DFT results

Q: What does DD-PBE0 on HSE06 geometries give for silicon-site iridium (Ir_{Si}) in α-quartz silicon dioxide (charge 0, spin 3/2, about C1 symmetry, nucleus: O with 1 Si at 1.62 Å and 1 Ir at 1.86 Å, 1.86 Å from the atom with the most spin, mean of 2 alike)?
A: The isotropic ¹⁷O hyperfine constant A_iso is -8.76 MHz, the ¹⁷O anisotropic HFCC A_aniso (A∥ = A_iso + 2A_aniso) is -7.23 MHz, the eQV_zz/h at the ¹⁷O nucleus is -4.96 MHz and the Voronoi spin population of the atom is 0.218 electrons.